Simulation summary

HSEsol predicts that a 2D form of W3MoTe8 has a theoretical smallest direct gap of 1.644 eV.
AM05 gives orthorhombic AuKS in Cmcm, no. 63 (-2.4% uniaxial strain along [001]) a mean electron mass of 0.49 electron masses.
r2SCAN meta-GGA gives orthorhombic Ti2TaHfO8 in Pmmm, no. 47 (-0.5% biaxial strain in the (001) plane) a net moment of 0.07 μB per atom.
DFT (PBE) predicts that tetragonal ZnMgO2 in P4/mmm, no. 123 (+3% biaxial strain in the (001) plane, other dimensions held) has a mean distance to the nearest neighbour of 2.145 Å, a shortest distance from Mg to its first shell of neighbours of 2.145 Å and a longest distance from Mg to its first shell of neighbours of 2.214 Å.
HSE06@PBE predicts that Sn3GeSi2N8 in Pm (+1.5% uniaxial strain along [010], other dimensions held) has a theoretical band gap of 2.23 eV.
DFT (PBEsol) predicts that rhombohedral Al3InO6 in R3, no. 146 (+1.5% biaxial strain in the (10-10) plane, other dimensions held) (remark: doubtful) has a hole mass (harmonic mean over directions) of 2.173 m_e.
HSE06@PBE predicts that a 2D form of MoSeTe (+1.5% uniaxial strain in its plane, at right angles to a shortest lattice vector) (remark: doubtful) has an ionization potential of 5.58 eV.
DFT-LDA gives defect chalcopyrite mercury gallium selenide a volume of 24.8 Å³ per atom.
TPSS predicts that Si2CGe in Pmn21 (-0.75% biaxial strain in the (001) plane) has a density of states within about 0.2 eV of the Fermi level of 0.128 states/eV per atom, an energy relative to the unstrained cell of 1.189 meV/atom and a mean in-plane stress, positive in tension of -1.633 GPa.
DFT-LDA gives monoclinic Ga3ScN4 in Pm, no. 6 a theoretical band gap of 2.33 eV.
rev-vdW-DF2 predicts that hexagonal Pd6GeSi2 in P-6, no. 174 (-2.25% uniaxial strain along [0001]) has a density of states within about 0.2 eV of the Fermi level of 0.220 states/eV per atom.
r2SCAN+D3(BJ) predicts that orthorhombic Ga2CdSb2 in Cmmm, no. 65 has a volume of 23.9 Å³ per atom.